{"formula": "FrKI2", "sg": "#166", "xc": "DFT-PBEsol", "calculated band gap [eV]": 3.57}
{"formula": "LiRaFeF6", "sg": "P312", "case": "(11-20) surface, 8.0 Å film", "xc": "DFT-HSE06", "calculated band gap [eV]": 4.79}
{"formula": "Nb3WMo2(010)", "sg": "#8", "case": "t_film = 9.6 Å", "xc": "DFT-HSE06", "calculated band gap [eV]": 0.00}
{"formula": "WRh2(010)", "sg": "#62", "case": "t_film = 6.5 Å", "xc": "DFT-PBEsol", "calculated band gap [eV]": 0.00}